Simulation summary

With DFT-r2SCAN, we obtain for Ca2Y2HfCO2N2 [R3m] an E_f of -2.19 eV/atom.
Calculations on NaBC6 [P-6] with DFT-r2SCAN yield an E_f of -0.07 eV/atom.
With DFT-r2SCAN, we obtain for Sr3ZrSi2O9 [P21/c] an E_f of -3.37 eV/atom.
Calculations on Sc15VReRu8Pt7 [R3m] with DFT-PBEsol yield an E_f of -0.81 eV/atom.
With DFT-r2SCAN, we obtain for Y2PbSnGe2 [Pmmn] an E_f of -0.60 eV/atom.
Calculations on K5V2O6(O2)3 [P1] with DFT-r2SCAN yield an E_f of -1.76 eV/atom.
Calculations on Ag3VSe4 [Pmn21] with r2SCAN+rVV10 yield an E_f of -0.34 eV/atom.
With DFT-r2SCAN, we obtain for LiGaAlSbO6 [Pna2_1] an E_f of -2.23 eV/atom.
With r2SCANh, we obtain for Hf16Ti6IrNbO48 [Cmmm] an E_f of -3.51 eV/atom.
With r2SCANh, we obtain for Zn16Sn16O47S [P1] an E_f of -1.71 eV/atom.
With DFT-r2SCAN, we obtain for La2MgGe2 [P4/mbm] an E_f of -0.86 eV/atom.
With vdW-DF-cx, we obtain for K2Sr8Te9 [P4/nmm] an E_f of -1.63 eV/atom.
Calculations on BaH2S4 [P2_1] with rev-vdW-DF2 yield an E_f of -0.72 eV/atom.
With DFT-r2SCAN, we obtain for VMoO5 [Pnma] an E_f of -2.28 eV/atom.
Calculations on YTiAl [I4/mmm] with DFT-r2SCAN yield an E_f of -0.28 eV/atom.
With DFT-r2SCAN, we obtain for CsBa11Th4Au24Zn8 [P6/mmm] an E_f of -0.68 eV/atom.
Calculations on La2GeTe [P4_2/mmc] with r2SCAN+rVV10 yield an E_f of -1.48 eV/atom.
Calculations on LaNi [Cmcm] with DFT-r2SCAN yield an E_f of -0.26 eV/atom. Measurements on it find a formation enthalpy of -49.6 kJ/mol (CrB type).
Calculations on NaBiNiTeO6 [P21] with r2SCANh yield an E_f of -1.38 eV/atom.
Calculations on Nb3W2SiB2 [Fmm2] with DFT-r2SCAN yield an E_f of -0.63 eV/atom.
Calculations on CsC7Bi3 [Pc] with DFT-r2SCAN yield an E_f of -0.07 eV/atom.
Calculations on WRe2Rh3 [P2/c] with DFT-r2SCAN yield an E_f of -0.21 eV/atom.
Calculations on Ba11Ca7B12N24 [C2/m] with r2SCAN+rVV10 yield an E_f of -1.34 eV/atom.
Calculations on Cu2GeO3 [Cc] with DFT-HSE06 yield an E_f of -0.97 eV/atom.
With DFT-r2SCAN, we obtain for AcGe2 [P6/mmm] an E_f of -0.66 eV/atom.
With r2SCAN+U, we obtain for BiCoO4 [I4_1md] an E_f of -1.01 eV/atom.
With r2SCAN+rVV10, we obtain for Rh4Sb3Te5 [R3] an E_f of -0.54 eV/atom.
With DFT-r2SCAN, we obtain for NbOsAs [F-43m] an E_f of -0.42 eV/atom.
Calculations on LaWO4I [Pc] with r2SCAN+U yield an E_f of -2.62 eV/atom.
With r2SCAN+rVV10, we obtain for AuIn5Se8 [P-42m] an E_f of -0.58 eV/atom.
With DFT-r2SCAN, we obtain for Fe6CoPd [P4/mmm] an E_f of -0.09 eV/atom.
With r2SCAN+rVV10, we obtain for BaLuCdPSe2 [Cmcm] an E_f of -1.60 eV/atom.